{"formula": "a-SiO2 terminated by OSi(CH3)3 (2.1 nm⁻²) and OH (2.1 nm⁻²)", "case": "F atom (bonded to Mo; one of 6 alike) of intact adsorbed MoF6, coverage 0.69 per nm²", "xc": "r2SCAN ΔSCF on r2SCAN+rVV10 geometries", "remark": "not checked against measurements; one small patch, and a learned potential made the glass; the surface is metastable, as it has a lower form; at best metastable, as a reacted form is lower", "initial-state part of the F 1s shift (relative to F bonded to Mo in gaseous MoF6) [eV]": -1.11}
{"formula": "hexagonal lanthanum oxide", "sg": "P-3m1", "case": "pair made of a fluorine atom occupying an oxygen lattice site and a nitrogen atom occupying an oxygen lattice site (FO–NO), charge -2, on the O site with 6 La at 2.73 Å and the O site with 4 La at 2.37 to 2.45 Å, atom: F with 6 La at 2.70 to 2.98 Å, 5 O at 2.96 to 3.10 Å and 1 N at 3.11 Å, part of the defect", "xc": "r2SCAN ΔSCF", "remark": "such values missed their lab check, which had only other elements", "initial-state part of the F 1s shift (relative to F on O's site at charge +1) [eV]": -0.42}
{"formula": "clean m-ZrO2(-111)", "case": "F atom (bonded to Cl) of intact adsorbed ClF3, coverage 0.75 per nm²", "xc": "r2SCAN ΔSCF on r2SCAN+rVV10 geometries", "remark": "not checked against measurements; at best metastable, as a reacted form is lower", "initial-state part of the F 1s shift (relative to F bonded to Cl in gaseous ClF3, 1.61 Å from its heavy neighbour) [eV]": -2.91}